When La2Pd4CuSb3 in P-4m2 is calculated with r2SCAN, the interband contribution to ε2 at 0.5 eV is 61, the interband contribution to ε2 at 0.75 eV is 40, the interband contribution to ε2 at 1 eV is 20, the interband contribution to ε2 at 1.25 eV is 19, the interband contribution to ε2 at 1.5 eV is 16 and the interband contribution to ε2 at 2 eV is 13. When Mg3FeAl12Si4O24(BO3)4 in Pm, no. 6 is calculated with r2SCAN+U, the enthalpy of formation is -3.17 eV/atom.